Computed values

Calculations on the reactant complex of the gas-phase protolysis Co(tmeda)Cl2 + HCOOH → Co(tmeda)(HCOO)Cl + HCl (quartet; tmeda: tetramethylethylenediamine) with PW6B95-D3(BJ)//ωB97X-D3(BJ) (remark: not checked against measurements) yield an enthalpy relative to the separated reactants at 298 K of -54.5 kJ mol⁻¹.

Calculations on atomic Cl adsorbed on Rh(111) precovered with 7.9 CO per nm² (1.01 nm² cell) with rev-vdW-DF2 yield a Bader charge on the adsorbate (net) of -0.31 e, a change in work function due to adsorption of -0.39 eV and an upper end of the adsorbate's harmonic vibrational spectrum of 235 cm⁻¹.

With transition-state theory on r2SCAN+rVV10, we obtain for the reaction ZrCl4 → ZrCl3* + Cl* at a full inhibitor layer of butanethiol (bound by BuSH → C4H9S* + ½ H2; 5.6 per nm²), less one molecule per cell, on bare (100) face of TiN (1.78 nm² slab cell, gas phase at 10 Pa) (remark: not checked against measurements; an unconfirmed saddle; its electronic state is in doubt; the inhibitors move aside, over an unknown barrier; the reference layer relaxed to a lower form; with estimated vibrations) a log10 of the attempt frequency for reaction from the adsorbed state in s⁻¹ at 250 °C of 11.2 and a log10 of the rate constant from the adsorbed state in s⁻¹ at 250 °C of 0.7.

With LDA on r2SCAN+rVV10 geometries, we obtain for a T-phase (P42/nmc) HfO2 (001) film with 6 layers of metal ions and vacuum on both sides (2 adsorbed NH3 per face per 25 Å² surface unit cell, indices based on a 3.6 × 3.6 × 5.2 Å unit cell) (remark: not checked against measurements) an energy of the parent bulk crystal relative to the bulk monoclinic (P21/c) phase of 114.6 meV per cation.

With r2SCAN + T-matrix and Boltzmann transport, we obtain for indium incorporated on the boron sublattice in cubic BAs (F-43m, no. 216) (1 × 10²⁰ neutral defects per cubic centimeter) (remark: this method missed its lab check) a ⟨τ_ph-def⁻¹⟩ at 1.5 THz (mass difference only) of 0.55 ns⁻¹, a ⟨τ_ph-def⁻¹⟩ at 2 THz (mass difference only) of 2.2 ns⁻¹, a ⟨τ_ph-def⁻¹⟩ at 3 THz (mass difference only) of 30 ns⁻¹, a ⟨τ_ph-def⁻¹⟩ at 4 THz (mass difference only) of 130 ns⁻¹, a ⟨τ_ph-def⁻¹⟩ at 6 THz (mass difference only) of 35 ns⁻¹ and a ⟨τ_ph-def⁻¹⟩ at 8 THz (mass difference only) of 48 ns⁻¹.

With HSE06 on r2SCAN geometries, we obtain for an interstitial Zn atom in hydrogenated amorphous carbon (a-C:H) containing 36 at.% H (E_F = E_CBM − E_g/2) (remark: not checked against measurements; the glass is a bond-switching model; no lower charge was tried) a minimum-energy charge state q of 0.00 e.

With r²SCAN, we obtain for ZrB2 (P6/mmm) (AlB2-type structure, in shear on (11-22) along [-1-123], other stresses relaxed) a volume strain ε_V under 1.4% applied shear strain of 0.1 %, a volume strain ε_V under 3.5% applied shear strain of 0.2 %, a volume strain ε_V under 7% applied shear strain of 0.6 %, a volume strain ε_V under 10.5% applied shear strain of 1.0 %, a volume strain ε_V under 14% applied shear strain of 1.5 % and a volume strain ε_V under 17.5% applied shear strain of 2.2 %.

With ωB97M-V/SMD//B3LYP-D4 with 12 explicit outer waters plus a DLPNO-CCSD(T) correction found without them, we obtain for aqueous complex formation ([Zr(OH)2(H2O)6]^2+ + C2H5NO2 = [Zr(C2H5NO2)(OH)2(H2O)4]^2+ + 2 H2O) (ligand, in any protonation state: glycinate) (remark: not checked against measurements, and ωB97M-V/SMD's mean absolute error on binding constants is 1.8 log units) a log K_eq at 25 °C of 1.3.

With HSE06//r2SCAN+rVV10, we obtain for the reaction OH(surface) + 1/2 Cl2(g) → Cl(surface) + 1/2 O2(g) + 1/2 H2(g) on GaN(0001) with 75% of the surface Ga atoms terminated by OH and 25% by H2O, after replacement of 1.0 OH/nm² with Cl (1.05 nm² slab cell) (remark: not checked against measurements; the polar slab has an unscreened field; the starting surface has a lower form) an avg. reaction energy, zero to current coverage of 1.02 eV.

With rev-vdW-DF2, we obtain for Al(N(CH3)2)I adsorbed on Al/Sc-terminated Al3Sc(111) (remark: this method missed its lab check) a formation energy with Al(s), CH4(g), NH3(g), HI(g) and H2(g) as reference species of -0.90 eV.

With RPBE + dilute-defect thermodynamics with r2SCAN vibrations, we obtain for a vacancy on the palladium sublattice in PdSi (Pnma, no. 62) (remark: the same calculation in r2SCAN missed its lab check on diffusion in compounds) a log10 of the equilibrium defect concentration per lattice site at 400 °C in the stoichiometric crystal of -6.0, a log₁₀ of the thermal-equilibrium defect concentration per lattice site at 400 °C for an 0.2 at.% Pd excess of -9.6 and a log₁₀ of the thermal-equilibrium defect concentration per lattice site at 400 °C for an 0.2 at.% Si excess of -3.3.

With rev-vdW-DF2, we obtain for the reaction Hf(NH2)Br* → Hf(NH2)* + Br* on Hf/N-terminated HfN(100) (remark: this method missed its lab check; the program warned about an electronic state; the top lies below the separated reactants or products) an E_a from the adsorbed reactant of 0.96 eV.

With transition-state theory on ωB97M-V//r2SCAN+rVV10, we obtain for the reaction O-H* + HfCp2Me2 → O-Hf(C5H5)2Me* + CH4 (HfCp2Me2 = bis(cyclopentadienyl)dimethylhafnium) on β-phase Si3N4(0001) covered by 6.0 OH and 6.0 NH per nm² (1.50 nm² slab cell, gas phase at 10 Pa) (remark: not checked against measurements; the slab has a lower form) an Arrhenius activation energy for desorption of the gaseous product at 250 °C of 0.11 eV and a log10 k in s⁻¹ for the product desorption step at 250 °C of 12.2.

With r2SCAN+rVV10 with HSE06 band edges, we obtain for germanium incorporated on the molybdenum sublattice in rhombohedral MoS2 (remark: such peaks were too low in GaN) a PL band maximum ħω_max for radiative capture of a VBM hole in charge state -2 of 0.76 eV.

With r²SCAN, we obtain for cleavage fracture on (100) planes in Mo (Im-3m, no. 229) (fracture between adjacent planes of atoms initially 1.58 Å apart) (remark: r2SCAN probably overstates the clean faces' magnetism) a rigid-body separation energy E_sep at a crack opening of 1.05 Å of 3.681 J/m2, a rigid-body separation energy E_sep at a crack opening of 1.4 Å of 4.832 J/m2, a rigid-body separation energy E_sep at a crack opening of 1.9 Å of 5.994 J/m2, a rigid-body separation energy E_sep at a crack opening of 2.6 Å of 6.845 J/m2, a rigid-body separation energy E_sep at a crack opening of 3.6 Å of 7.356 J/m2 and an energy per unit area to pull the two halves far apart without relaxation of 7.613 J/m2.

Calculations on a neutral C atom interacting with a neutral Pt atom in vacuum (lowest electronic state found, relative to the separated-atom limit) with scalar-relativistic Hartree-Fock (remark: not checked against measurements; lacks spin-orbit coupling, which matters here) yield a two-body interaction energy at 1.4 Å separation of 0.887 eV and a two-body interaction energy at 1.5 Å separation of -0.863 eV.

Calculations on the gas-phase oxidative addition Rh(Me-amd)(CO)2 + HCl → RhH(Me-amd)Cl(CO)2 (Me-amd: N,N'-dimethylacetamidinate) with transition-state theory with Eckart tunneling on PBE0-D3(BJ)//ωB97X-D3(BJ) (remark: the same calculation in ωB97M-V missed its lab check on rates; may be far slower at low pressure) yield a base-10 logarithm of the limiting high-pressure rate constant k_∞ in cm³ molecule⁻¹ s⁻¹ at 100 °C of -22.7, a base-10 logarithm of the limiting high-pressure rate constant k_∞ in cm³ molecule⁻¹ s⁻¹ at 200 °C of -20.8, a base-10 logarithm of the limiting high-pressure rate constant k_∞ in cm³ molecule⁻¹ s⁻¹ at 300 °C of -19.5 and a base-10 logarithm of the limiting high-pressure rate constant k_∞ in cm³ molecule⁻¹ s⁻¹ at 400 °C of -18.6.

With RPBE//rev-vdW-DF2, we obtain for Si3H8 on MnP-type RhSi(011), Si-terminated, in the b < a < c axis setting (remark: the same calculation in rev-vdW-DF2 missed its lab check; some starts fell apart, so it may be short-lived) an adsorption energy, with more negative values meaning stronger binding of 0.18 eV and a ΔE_form (ref. SiH4(g) and H2(g)) of 0.38 eV.

With rev-vdW-DF2, we obtain for atomic O adsorbed on Ru(0001) precovered with 1.3 dmpd per nm² (1.59 nm² cell, dmpd: 2,4-dimethylpentadienyl) (remark: this method missed its lab check on clean surfaces; the clean surface's cell may differ in width) an adsorption energy penalty vs. the clean surface (positive = weaker binding) of 0.04 eV.

With ωB97X-D3(BJ), we obtain for gaseous SiH2(py)⁺ (doublet, cation of: dihydrido(pyridine)silicon) a ZPE correction of 2.955 eV.

Calculations on gaseous AlMe2 (name: dimethylaluminium) with PBE0-D3(BJ)//ωB97X-D3(BJ) (remark: not checked against measurements) yield an IE_v of 7.05 eV, an E(neutral) − E(anion) with both at the neutral equilibrium geometry of 0.50 eV, an adiabatic electron affinity E_ea of 0.77 eV and an anion VDE of 1.00 eV.

Calculations on an O atom (bonded to 2 In and 1 Zn; 3.53 Å from the defect) at an O vacancy holding one H (charge -1; as H on metal; the missing O was bonded to 1 In, 1 Ga and 1 Zn; nearest metals Zn at 1.6 Å, Ga at 2.1 Å, In at 2.7 Å, In at 3.6 Å and In at 3.7 Å) in reduced-density amorphous InGaZnO4 (ρ = 5.24 g cm⁻³) with r²SCAN (remark: such values missed their lab check; a learned potential made the glass; metals trap two of the electrons, and in HSE06 such forms are almost never as stable as charge +1; includes a lasting rearrangement of the glass) yield a ¹⁷O quadrupole coupling constant (C_Q) of 4.66 MHz and an asymmetry parameter of the nuclear quadrupole interaction of 0.88.

With HSE, we obtain for the arsenic interstitial in InAl7N8 (Cm, no. 8) (alloy with ordered site occupancies) (remark: a lower state may be missing; this method missed its lab check on levels) a zero-phonon transition energy for electron capture by the q = +1 defect of 2.46 eV, an E_rel (e⁻ capture at q = +1) of 0.70 eV, an average vibrational quantum for electron capture by a centre of charge +1 of 80 meV, a lower-bound Huang-Rhys factor for capture of an electron by the defect with charge +1 of 8.7, a configuration-coordinate crossing-point barrier for electron capture by the +1 charge state of 1.10 eV and a luminescence peak if a centre of charge +1 captures an electron radiatively of 1.76 eV.

With r2SCAN + SOC + Boltzmann transport with a constant relaxation time, we obtain for α-NaHg (r²SCAN meta-GGA geometry, axes labelled b, a, c from longest to shortest) (remark: the same calculation in r2SCAN missed its lab check on Hall coefficients for a constant mean free path; so anisotropic that a polycrystal's value can lie far from the mean) an ordinary low-field Hall coefficient R_H for B ∥ a at 295 K (negative for electrons) of -0.534 ×10⁻¹⁰ m³/C, an ordinary Hall coefficient for B ∥ b and ω_cτ ≪ 1 at 295 K (R_H < 0 for electrons) of -3.19 ×10⁻¹⁰ m³/C, a R_H (ordinary, B → 0, B ∥ c, T = 295 K, negative if electron-like) of -3.21 ×10⁻¹⁰ m³/C and an orientationally averaged weak-field ordinary Hall coefficient at 295 K of -2.31 ×10⁻¹⁰ m³/C.